Q: What does PBEsol give for the point defect Ni(i) in B1 MgO (zero net charge) (remark: rough, as an atom is too loosely held to be harmonic)?
A: The Ni–O stretching force constant for the 2 nearest O neighbors is 17.5 eV/Å², the Ni–Mg stretching force constant for the 2 nearest Mg neighbors is 13.9 eV/Å² and the Ni–Mg stretching force constant for the 3rd nearest Mg atom is 4.4 eV/Å².